Calculated properties

Within GGA-PBEsol, the (0001) surface plane of ilmenite-type CoTiO$_3$ (18.4-Å-thick slab) is found to have an electron work function of 4.81 eV. Within GGA-PBEsol, the (0 0 1) surface plane of orthorhombic TaNiGe (Pnma) (3.6-Å-thick slab) is found to have a calculated electronic band gap of 0.00 eV.